Calculated properties

Q: What does DFT (r2SCAN) give for Sr2Pd2Al3 (space group C2/m)?
A: The Im ε_inter at ħω = 3 eV is 8.3 and the Im ε_inter at ħω = 5 eV is 4.6.

Q: What does DFT (r2SCAN) give for MgNiSi (space group P4/nmm)?
A: The Im ε_inter at ħω = 3 eV is 9.4 and the Im ε_inter at ħω = 5 eV is 7.0.

Q: What does DFT (r2SCAN) give for Ti2CuZn (space group Fm-3m)?
A: The Im ε_inter at ħω = 3 eV is 11 and the Im ε_inter at ħω = 5 eV is 10.

Q: What does DFT (r2SCAN) give for NbPdPtAl (space group P4mm)?
A: The Im ε_inter at ħω = 0.5 eV is 61, the Im ε_inter at ħω = 0.75 eV is 34, the Im ε_inter at ħω = 1 eV is 27, the Im ε_inter at ħω = 1.25 eV is 24, the Im ε_inter at ħω = 1.5 eV is 22 and the Im ε_inter at ħω = 2 eV is 15.

Task: estimate the DFT (r2SCAN) result for Sc2CuZn (space group P4/mmm).
Answer: Im ε_inter at ħω = 0.5 eV 43, Im ε_inter at ħω = 0.75 eV 14, Im ε_inter at ħω = 1 eV 8.7, Im ε_inter at ħω = 1.25 eV 10, Im ε_inter at ħω = 1.5 eV 11 and Im ε_inter at ħω = 2 eV 10

Q: What does DFT (r2SCAN) give for TaCoRuGa (space group F-43m)?
A: The Im ε_inter at ħω = 3 eV is 21 and the Im ε_inter at ħω = 5 eV is 12.

Q: What does DFT (r2SCAN) give for RbMo3Se3 (space group P63/m)?
A: The Im ε_inter at ħω = 3 eV is 13 and the Im ε_inter at ħω = 5 eV is 9.7.

Q: What does DFT (r2SCAN) give for Ca3Ni4Si4N3 (space group I4/mmm)?
A: The Im ε_inter at ħω = 3 eV is 6.5 and the Im ε_inter at ħω = 5 eV is 6.5.

Q: What does DFT (r2SCAN) give for Ni2RuZnN (space group P4/mmm)?
A: The Im ε_inter at ħω = 0.5 eV is 18, the Im ε_inter at ħω = 0.75 eV is 18, the Im ε_inter at ħω = 1 eV is 33, the Im ε_inter at ħω = 1.25 eV is 32, the Im ε_inter at ħω = 1.5 eV is 23 and the Im ε_inter at ħω = 2 eV is 17.

Q: What does DFT (r2SCAN) give for Mn2NbGa (space group P4/mmm)?
A: The Im ε_inter at ħω = 0.5 eV is 21, the Im ε_inter at ħω = 0.75 eV is 27, the Im ε_inter at ħω = 1 eV is 23, the Im ε_inter at ħω = 1.25 eV is 23, the Im ε_inter at ħω = 1.5 eV is 25 and the Im ε_inter at ħω = 2 eV is 25.

Q: What does DFT (r2SCAN) give for PdPtAl2 (space group P2_1)?
A: The Im ε_inter at ħω = 0.5 eV is 11, the Im ε_inter at ħω = 0.75 eV is 20, the Im ε_inter at ħω = 1 eV is 30, the Im ε_inter at ħω = 1.25 eV is 43, the Im ε_inter at ħω = 1.5 eV is 33 and the Im ε_inter at ħω = 2 eV is 17.

Q: What does DFT (r2SCAN) give for PdAl6 (space group Cmcm)?
A: The Im ε_inter at ħω = 3 eV is 13 and the Im ε_inter at ħω = 5 eV is 3.9.

Task: estimate the DFT (r2SCAN) result for LaNi4Pt (space group Cmmm).
Answer: Im ε_inter at ħω = 0.5 eV 61, Im ε_inter at ħω = 0.75 eV 41, Im ε_inter at ħω = 1 eV 40, Im ε_inter at ħω = 1.25 eV 36, Im ε_inter at ħω = 1.5 eV 32 and Im ε_inter at ħω = 2 eV 23

Q: What does DFT (r2SCAN) give for ScNi3 (space group Pm-3m)?
A: The Im ε_inter at ħω = 3 eV is 18 and the Im ε_inter at ħω = 5 eV is 8.4.

Task: estimate the DFT (r2SCAN) result for Fe5ZnGa2 (space group I4/mmm).
Answer: Im ε_inter at ħω = 0.5 eV 73, Im ε_inter at ħω = 0.75 eV 59, Im ε_inter at ħω = 1 eV 37, Im ε_inter at ħω = 1.25 eV 31, Im ε_inter at ħω = 1.5 eV 23 and Im ε_inter at ħω = 2 eV 19

Q: What does DFT (r2SCAN) give for Chevrel-phase Mo3S4?
A: The Im ε_inter at ħω = 3 eV is 12 and the Im ε_inter at ħω = 5 eV is 9.9.